Task: estimate the DFT-HSE06 result for NiAs-type PdTe ((0001) plane strained biaxially by +1%) (remark: without LO-TO splitting).
Answer: highest zone-center phonon 188 cm⁻¹

Q: What does PET-OMAD-S (machine-learned potential) give for KRbLi2ZrTe4 (space group P2)?
A: The shear modulus (Hill average) is 7.53 GPa, the Young's modulus (Hill average) is 19.27 GPa, the highest zone-centre vibration of the computed cell is 371.9 cm⁻¹, the Poisson's ratio (Hill average) is 0.280, the longitudinal speed of sound in a polycrystal is 2.475 km/s and the transverse speed of sound in a polycrystal is 1.367 km/s.